Computed values

According to r²SCAN+rVV10, monoclinic cesium cerium uranium telluride Cs3CeU2Te6 (space group C2/m, #12) has an electron effective mass for density of states calculations of 1.1 mₑ, a conduction band effective density of states N_c at room temperature of 2.7e+19 per cm³, a spacing of the two lowest conduction bands in the spin channel of the CBM of 0.05 eV, a separation between the spin-up and spin-down conduction band minima of 0.30 eV, an effective mass (holes) of 12 mₑ and a m*_DOS,h of 12 mₑ.
At the r2SCAN meta-GGA level, WO3 (space group Cmcm) shows a bulk elastic modulus of 158 GPa. In experiments on WO3 (P21/c), the bulk modulus is 27 GPa.